First-principles data

When monoclinic ordered Ga₀.₂Al₀.₈As [Cm, #8] (under uniaxial strain of -3% in the [001] direction, other dimensions fixed) is calculated with GFN1-xTB (tight binding), the energy relative to the unstrained structure is 7.475 meV atom⁻¹ and the σ (uniaxial, tension positive) is -3.667 GPa. When monoclinic CuCo₂InO₄ [C2/m, #12] (+2% biaxial strain in (001), no Poisson relaxation) is calculated with PET-OMat-S (machine-learned potential), the energy relative to the unstrained structure is 9.888 meV atom⁻¹ and the average in-plane stress (tensile positive) is 6.904 GPa. We ran r2SCAN+D3(BJ) on trigonal MoSnSi [P3₂12, #153] ((0001) in-plane biaxial strain of -1%) and found that its energy relative to the unstrained structure is 3.406 meV atom⁻¹ and its average in-plane stress (tensile positive) is -3.457 GPa. When Fe2Ni3 [P-3m1] (-4.5% biaxial strain in the (0001) plane) is calculated with EAM (force field), the energy relative to the unstrained structure is 63.25 meV atom⁻¹ and the average in-plane stress (tensile positive) is -22.93 GPa. When W2MoN3 [P-6m2] (+1% biaxial strain in the (0001) plane) is calculated with PET-MAD-S 1.6 (machine-learned potential), the energy relative to the unstrained structure is 3.234 meV atom⁻¹ and the average in-plane stress (tensile positive) is 4.955 GPa. We ran Stillinger-Weber (force field) on monoclinic Cd₄SSeTe₂ [Pm, #6] ((001) in-plane biaxial strain of +1.5%) and found that its energy relative to the unstrained structure is 3.862 meV atom⁻¹ and its average in-plane stress (tensile positive) is 1.351 GPa. We ran LDA on Cd2PI [R3m] (+3% uniaxial strain along [1-100]) and found that its energy relative to the unstrained structure is 4.539 meV atom⁻¹ and its σ (uniaxial, tension positive) is 1.671 GPa. When an ultrathin sheet of FeSe (both in-plane lattice constants changed by +1%) is calculated with MACE-MPA-0 (machine-learned potential), the energy relative to the unstrained structure is 1.160 meV atom⁻¹ and the mean normal membrane stress (tension positive) is 0.555 N/m. We ran PBE+D3(BJ) on monoclinic ordered In₀.₂₅Ga₀.₇₅As [Cm, #8] ((100) in-plane biaxial strain of -0.8%) and found that its energy relative to the unstrained structure is 1.374 meV atom⁻¹ and its average in-plane stress (tensile positive) is -1.147 GPa. When tetragonal Hg₄MgSeTe₄ [I-4, #82] (uniaxial strain ∥ [110]: -0.75%) is calculated with MACE-MPA-0 (machine-learned potential), the energy relative to the unstrained structure is 0.186 meV atom⁻¹ and the σ (uniaxial, tension positive) is -0.224 GPa. When VRuO4 [Cmmm] (+2.4% uniaxial strain along [001]) is calculated with LDA (remark: doubtful: it includes the strain energy of another functional's geometry), the energy relative to the unstrained structure is 13.95 meV atom⁻¹. When orthorhombic PdAu₇ [Cmmm, #65] (uniaxial strain ∥ [100]: -3%) is calculated with PBEsol (remark: doubtful), the energy relative to the unstrained structure is 4.398 meV atom⁻¹. We ran Tersoff (force field) on monoclinic ordered Ge₀.₃Si₀.₇ [Cm, #8] (uniaxial strain ∥ [100]: -1.2%) and found that its energy relative to the unstrained structure is 1.387 meV atom⁻¹ and its σ (uniaxial, tension positive) is -1.796 GPa. We ran PET-OMat-S (machine-learned potential) on WZ InP (uniaxial strain ∥ [0001]: +3.6%) and found that its energy relative to the unstrained structure is 11.31 meV atom⁻¹ and its σ (uniaxial, tension positive) is 3.735 GPa. When Ta2VC3 [Immm] (+2.4% biaxial strain in the (100) plane) is calculated with PET-MAD-S 1.6 (machine-learned potential), the energy relative to the unstrained structure is 18.26 meV atom⁻¹ and the average in-plane stress (tensile positive) is 11.30 GPa. We ran LDA on trigonal GaAlAsSb [P3m1, #156] (under uniaxial strain of +1.6% in the [0001] direction, other dimensions fixed) and found that its energy relative to the unstrained structure is 2.738 meV atom⁻¹ and its σ (uniaxial, tension positive) is 2.139 GPa.